| crystal | space group | case | theory | remark | result |
|---|---|---|---|---|---|
| NH2 adsorbed on Mo(110) precovered with 1.1 PhMe per nm² | - | 1.75 nm² cell | optB88-vdW//rev-vdW-DF2 | the same calculation in rev-vdW-DF2 missed its lab check on clean surfaces | reaction energy of formation from gaseous NH₃ and gaseous H₂ -1.19 eV |
| hydroxylated monoclinic HfO2(-111), with 2.3 terminal OH and 2.3 bridging OH per nm² | - | band of the Si-O stretch of O bonded to Hf and Si (one mode per cell) at the reacting site after the step O-H* + SiMe3Cl → O-SiMe3* + HCl, 1.3 nm² cell | GGA-PBEsol | not checked against measurements; the product may have lower forms | infrared intensity I⊥ (per cell, field perpendicular to the surface plane) 240 km/mol |
| V_Si near the Si₃N₄/Si(111) interface | - | Si side of interface 1, 1.7 Å in, site bound to 4 Si | TASK | one site in one model; a metastable level in HSE06; the same calculation in HSE06 missed its lab check | -1/-2 CTL with respect to the VBM of Si 0.99 eV |
| reaction Rh(acac)(cod)* → Rh(CH3C(O)CHC(CH2)O)(cod)* + H* on Rh(111) precovered with 11.4 Al per nm² | - | 1.57 nm² cell, acac: acetylacetonate, cod: 1,5-cyclooctadiene | optB88-vdW//rev-vdW-DF2 | the same calculation in rev-vdW-DF2 missed its lab check on clean surfaces' barriers; a bond is so stretched that an adsorbate may be little more than its pieces; the layer has a lower arrangement that the search missed; the surface itself rearranges; the search may have missed a lower arrangement of the layer | transition-state energy relative to the adsorbed reactant 1.65 eV |
| Nb_i in amorphous Ru₅₀Ti₅₀ | - | inserted into the largest voids, then relaxed, average over sites | RPBE on r²SCAN geometries | not checked against measurements; a learned potential made the glass | solution energy with bulk niobium as the reference state 0.24 eV; insertion energy at the transition state of the easiest hop, with respect to bulk Nb 1.46 eV |
| a single Ta adatom on Cu(100) under 1.5% of biaxial tension | - | - | r²SCAN+rVV10 | not checked against measurements; functionals disagree on its spin | minimum activation energy for surface diffusion by hopping 0.721 eV; exchange-mechanism migration barrier of the adatom at the surface 0.402 eV |
| the reaction HfHCpCl2* → HfHCpCl* + Cl* on Hf/N-terminated HfN(100) | - | - | RPBE//rev-vdW-DF2 | - | transition-state energy relative to the adsorbed reactant 0.37 eV |
| h-BN | P63/mmc | Mg on B's site next to N on B's site, at the measured lattice, charge 0, spin 1/2, about C1 symmetry, nucleus: N with 1 N at 1.41 Å and 2 B at 1.46 to 1.54 Å, 1.41 Å from the atom with the most spin | DD-PBE0 on HSE06 geometries | - | isotropic part of the nitrogen-14 hyperfine tensor -0.40 MHz; ¹⁴N anisotropic hyperfine constant b (A∥ = a + 2b) 4.13 MHz; ¹⁴N nuclear quadrupole coupling constant 5.61 MHz; Voronoi atomic spin population ρ 0.062 electrons |
| bixbyite In2O3 | Ia-3 | N on O's site next to N on O's site, charge +2, spin 1, about C2 symmetry, nucleus: In with 5 O at 2.11 to 2.20 Å and 1 N at 2.47 Å, 2.47 Å from the atom with the most spin, mean of 2 alike | HSE | the isotropic part lacks core polarization | ¹¹⁵In hyperfine A-tensor eigenvalue with the smallest absolute value 52.6 MHz; ¹¹⁵In A-tensor principal component (middle in magnitude) 54.0 MHz; A(¹¹⁵In) principal value (largest in magnitude) 81.2 MHz |
| amorphous InGaZnO_x (In/Ga/Zn molar ratio 1/3/6) | - | O atom (bonded to 2 Ga and 1 Zn; 2.73 Å from the defect) at an O vacancy holding one H (charge +1; as H on metal; the missing O was bonded to 2 Ga and 1 Zn; nearest metals Ga at 1.8 Å, Ga at 1.8 Å, Zn at 2.6 Å, Zn at 3.2 Å and Ga at 3.4 Å) | r²SCAN | not checked against measurements; a learned potential made the glass; without the cell's charged background, about 0.2 eV higher per unit of positive charge; with the core hole its sign may differ | initial-state O 1s core-level binding energy shift relative to the O average in the defect-free film 0.11 eV; ΔEB(O 1s, initial state) with respect to the same site in the defect-free cell 0.30 eV |
| adsorbate-free Ni(111) surface | - | ordered monolayer of the thiol C10H5F17S (R-SH → RS* + ½ H2, R = 1H,1H,2H,2H-perfluorodecyl), Γ = 3.21 molecules nm⁻², 1/cell | optB88-vdW on rev-vdW-DF2 geometries | not checked against measurements; uncertain by about 0.2 μB | adsorption-induced change in the spin magnetic moment of the ferromagnetic slab -0.6 μB per molecule |
| solid Ga(C5H7O3)3 (C5H7O3 has SMILES COC(=O)C=C(C)[O-]) | - | molecular crystal, sp. gr. P1̄, Z(primitive) = 2, assumed isotypic with the Al analogue | rev-vdW-DF2 | this method missed its lab check on differences between like compounds; melting and decomposition are ignored; this method overstates metal-organics' vapor pressures, on average over tenfold; a very soft mode may overstate the entropy and pressure; this functional's sublimation energies depend on the pseudopotentials | log₁₀(P_sat/Pa) at 25 °C -4.1; log₁₀(P_sat/Pa) at 75 °C -0.6; log₁₀(P_sat/Pa) at 125 °C 2.0; log₁₀(P_sat/Pa) at 175 °C 4.0; T_sub at a vapor pressure of 1 Torr 401 K |
| free-standing (100) slab of cubic (Fm-3m) ZrO₂ with 6 cation layers | - | 2 H₂O adsorbed on each surface per 26 Å² cell | one-shot HSE06 on r²SCAN+rVV10 orbitals and geometries | the same calculation in r2SCAN+rVV10 missed its lab check; the film left that phase as it relaxed, and what it became depends on the search; the bare film was held to its symmetry | reaction energy per H₂O taken up by the bare film (negative if exothermic) -2.089 eV |
| P42/nmc-phase Hf₀.₅Zr₀.₅O₂ whose cation sites are 12.5% Sc and whose O sites are 3.12% vacant, the vacancies compensating the dopant | - | epitaxially strained to the (111) plane of the polar phase at +2% biaxial strain, in its own lowest-energy orientation, single Hf₁₄Zr₁₄Sc₄O₆₂ SQS | r²SCAN+rVV10 | the tetragonal cell is distorted, and is tetragonal only on average | mean bond length around O 2.141 Å |
| amorphous InGaZnO_x (In/Ga/Zn molar ratio 2/1/3) | - | Ga atom (bonded to 5 O; 3.39 Å from the defect) at an O vacancy (charge +2; the missing O was bonded to 3 In and 1 Zn; nearest metals In at 2.3 Å, In at 2.3 Å, In at 2.4 Å, Zn at 2.8 Å and Zn at 3.3 Å) | HSE06 on r²SCAN geometries | such values missed their lab check; a learned potential made the glass | ⁷¹Ga C_Q 9.4 MHz |
| amorphous InGaZnO_x (In/Ga/Zn molar ratio 2/1/2) | - | O atom (neighbours Ga at 1.82 Å (which has 4 O), Zn at 2.01 Å (4 O), In at 2.28 Å (5 O), In at 2.46 Å (6 O); 3.28 Å from the defect) at an O vacancy (charge +2; the missing O was bonded to 3 In; nearest metals In at 2.3 Å, In at 2.4 Å, In at 2.5 Å, Zn at 3.2 Å and In at 3.4 Å) | r²SCAN ΔSCF | not checked against measurements; a learned potential made the glass; includes a lasting rearrangement of the glass; without the cell's charged background, about 0.2 eV higher per unit of positive charge | core-electron binding energy shift ΔCEBE of O 1s from the O mean in the defect-free film 0.37 eV |
| RuSi (ruthenium monosilicide) | Pm3̄m | vacancy-assisted lithium migration, substituting for Si, as a complex with a vacant Si site | r²SCAN | not checked against measurements; activation energies built on it missed their lab check | activation energy for migration in three dimensions 2.28 eV; energy of the highest solute–vacancy exchange transition state above the lowest-energy solute–vacancy pair 2.28 eV |
| wurtzite zinc oxide | P6₃mc | silver–gallium defect pair (Ag_Zn–Ga_Zn), charge +1, spin 1/2, about C1 symmetry, nucleus: O with 3 Zn at 1.97 to 1.99 Å and 1 Ag at 2.15 Å, 2.15 Å from the atom with the most spin | HSE | - | local p-channel spin population (PAW-sphere projection) 0.190 electrons |
| C2H2 adsorbed on Al/Co-terminated CoAl(110) precovered with 7.7 Al(CH3) per nm² | - | 0.91 nm² cell | rev-vdW-DF2 | - | shortest C-Al distance (adsorbate C, surface Al) 2.03 Å; shortest C-Co distance (adsorbate C, surface Co) 2.02 Å; longest C-H bond length in the adsorbate 1.11 Å; C–C bond length in the adsorbate 1.40 Å |
| bare Co(0001) slab | - | intact adsorbed NF3, adsorption density 1.19 nm⁻² | r²SCAN on r²SCAN+rVV10 geometries | at best metastable, as a reacted form is lower | adsorbate-modified work function 4.82 eV |
| Pt(111)/amorphous ZrO₂/Pt(111) stack | - | mean line of the regular O atoms 3 to 5.5 Å from the metal in the amorphous ZrO2 in a stack | LAK ΔSCF on r²SCAN geometries | one small model of the interface; the oxide's binding energies are probably too high | Fermi-level-referenced O 1s binding energy (calibrated with one measured line) 529.13 eV |
| amorphous ternary oxide containing gallium and zinc in a mole ratio of 1 to 5 | - | Zn atom (bonded to 4 O; 3.54 Å from the defect) at an O vacancy holding two H (charge +2; as one H on metal and a hydroxyl; the missing O was bonded to 4 Zn; nearest metals Zn at 1.9 Å, Zn at 2.0 Å, Zn at 2.4 Å, Zn at 2.7 Å and Zn at 3.5 Å) | LAK on r²SCAN geometries | such values missed their lab check; a learned potential made the glass | C_Q(⁶⁷Zn) 7.6 MHz |
| ZB indium phosphide | - | aluminum interstitial defect, 1 × 10²⁰ cm⁻³ defects in the +2 charge state, 1 unpaired electron each, excluding scattering by free carriers | HSE06 (partly with r²SCAN force constants) + T-matrix and Boltzmann transport | the same calculation in r2SCAN missed its lab check on dopants that give free carriers; the defect's scattering is probably a little low; leaves out scattering by the defect's spin or reorientation | mean phonon-defect scattering rate τ⁻¹ at a frequency of 0.5 THz 0.012 ns⁻¹; mean phonon-defect scattering rate τ⁻¹ at a frequency of 1 THz 0.52 ns⁻¹; mean phonon-defect scattering rate τ⁻¹ at a frequency of 1.5 THz 14 ns⁻¹; mean phonon-defect scattering rate τ⁻¹ at a frequency of 2 THz 67 ns⁻¹; mean phonon-defect scattering rate τ⁻¹ at a frequency of 3 THz 73 ns⁻¹ |
| the reaction Co(iPr-amd)2* + H* → Co(iPr-amd)* + HiPr-amd* on Co/Si-terminated CoSi2(110) | - | HiPr-amd: N,N'-diisopropylacetamidine, iPr-amd: N,N'-diisopropylacetamidinate | harmonic transition-state theory on optB88-vdW//rev-vdW-DF2 | the same calculation in rev-vdW-DF2 missed its lab check on barriers; the saddle is only one stage's, and another may be higher; the barrier may be far too high, as the path may not begin at the reactant's lowest pose; DFT didn't follow the whole path | log10 of the forward reaction rate per site in s⁻¹ at unit coverages and 200 °C 6.8; log10 of the forward reaction rate per site in s⁻¹ at unit coverages and 300 °C 7.9; log10 of the forward reaction rate per site in s⁻¹ at unit coverages and 400 °C 8.6; 300 °C reverse rate constant per site at unit coverages, log10(k/s⁻¹) -16.2 |